Calculated properties

crystal; case; method; remark; result
[RhCl(PF₃)₂]2 + SiH₄ thermal ALD of Rh on an Rh(100) substrate; doses: 10 Pa for 2 s then 100 Pa for 10 s, with 5 s purges; a mean-field microkinetic model on rev-vdW-DF2 (worse than guessing on published processes); "this model missed its lab check; some by-products' volatility is assumed; by-products leave only because the model's crowding weakens their binding; unlimited, CVD-like growth from an endless supply of gas, with solid RhSi favoured; growth counts as unlimited only by its amount, and may be saturated"; net Rh loading per cycle at T = 100 °C 31 atoms/nm²
thermal ALD of RhAl on Al/Rh-terminated RhAl(110) from [RhCl(PF3)2]2, then Al(C2H5)3; doses: 10 Pa for 2 s then 100 Pa for 10 s, with 5 s purges; a mean-field microkinetic model on RPBE//rev-vdW-DF2 (worse than guessing on published processes); "this model missed its lab check; growth from the precursor alone may be false; self-limited growth, off the film's composition, with solid C favoured"; net Rh loading per cycle at T = 100 °C 0.22 atoms/nm²
thermally driven atomic layer deposition of RhSi on RhSi(011) (MnP prototype, b < a < c, Si termination) with the [RhCl(CO)₂]2 half-cycle followed by the SiH₄ half-cycle; doses: 10 Pa for 2 s then 100 Pa for 10 s, with 5 s purges; a mean-field microkinetic model on RPBE//rev-vdW-DF2 (worse than guessing on published processes); "this model missed its lab check; growth from the precursor alone may be false; the model has no sink for the precursor's carbon, so any that stays limits growth; some by-products' volatility is assumed; saturation is unsure, as dense layers rebuild the surface; self-limited growth; the amount may depend on the film's assumed reach; the deposit may be partly another silicide or the metal"; "net Rh loading per cycle at T = 300 °C 20 atoms/nm²; net Si loading per cycle at T = 300 °C 27 atoms/nm²; net Rh loading per cycle at T = 400 °C 22 atoms/nm²; net Si loading per cycle at T = 400 °C 30 atoms/nm²"